According to DFT (r2SCAN), LaRh2Zn2B (P4/mmm) has a real part of the dielectric constant at a wavelength of 633 nm of 5.1 and an imaginary part of the dielectric function at 633 nm of 16. At the r²SCAN+rVV10 level, SnLa6Se3S2 (#12) shows a centroid of the occupied Sn 5p PDOS (E_F = 0) of -1.42 eV, a number of 4p electrons per selenium atom in filled states of 4.5, a centroid of the occupied Se 4p PDOS (E_F = 0) of -4.22 eV, a number of 3p electrons per sulfur atom in filled states of 4.5 and a centroid of the occupied S 3p PDOS (E_F = 0) of -4.59 eV. According to DFT (r2SCAN), SrN3Br (#11) has an effective mass of electrons at an angle of 5° to the crystallographic a axis of 0.75 m_0, a conduction-band effective mass along b of 1.3 m_0 and an electron effective mass along a direction 5° from the reciprocal axis c* of 2.0 m_0. According to DFT (r2SCAN), InNi9Si2 (#123) has a bulk resistivity times mean free path along the axis where the product is largest of 31.9 ×10⁻¹⁶ Ω m² and a spin polarization of the current of 23 %. According to r²SCAN+rVV10, Y4SeS5 (#71) has a convex hull distance ΔE_hull of 64 meV/atom, a cohesive energy per atom of 5.87 eV per atom and a density of 4.03 g cm⁻³. According to r²SCAN shifted to the HSE06 gap, CdHgF6 (#148) has a n_∞ of 2.12, an optical permittivity ε_opt of 4.51, a refractive index at a wavelength of 589 nm of 2.79, a zero-frequency electronic birefringence Δn(0) of 0.154, a 589 nm birefringence of 0.478 and a direct optical absorption onset E_onset at 1 μm⁻¹ of 2.19 eV. At the r²SCAN+U level, Ba2Co4O7Cl (P-1) shows a Co–O nearest-neighbor distance of 1.86 Å, a Ba–O nearest-neighbor distance of 2.54 Å and a Ba–Cl nearest-neighbor distance of 3.20 Å. At the DFT (r2SCAN) level, YSc2Mg (Immm) shows an E_form of 0.01 eV per atom.